| crystal | symmetry | case | method | result |
|---|---|---|---|---|
| K3SbO4 | I-43m, cubic | - | GGA-PBEsol | effective mass of electrons 0.47 m₀ |
| FeWS3Se | P3m1, trigonal | - | rev-vdW-DF2 | DOS within ~0.2 eV of E_F 0.518 states/eV per atom; spin polarization P close to the Fermi level -45.44 %; highest spin moment of any atom 1.531 μB |
| WMoSTe3 | Pmc2_1, orthorhombic | +3% (001) biaxial strain, out-of-plane dimension fixed | vdW-DF-cx | m_h* (harmonic average over directions) 1.206 m₀ |
| EuPdCdHg | F-43m, cubic | - | MACE-MPA-0 (machine-learned potential) | bulk modulus K 46 GPa |
| Pt3Ni2Ge2Si3 | Cmmm, orthorhombic | P = 16 GPa | GGA-PBE | calculated band gap 0.00 eV |
| SiC | R-3m, rhombohedral | - | SevenNet-0 (machine-learned potential) | min. optical phonon freq. at Γ (imag. as negative) 211.5 1/cm |
| Sn2Si3 | Imm2 | +1% biaxial strain in the (100) plane, other dimensions held | GGA-PBEsol | DOS within ~0.2 eV of E_F 0.061 states/eV per atom; E_strain 2.547 meV/atom; average in-plane stress (σ_xx + σ_yy)/2 (tensile > 0) 1.571 GPa |
| TiWO5 | Pmn2_1, orthorhombic | +2% [010] uniaxial strain | GGA-PBEsol | calculated lowest direct bandgap 2.079 eV |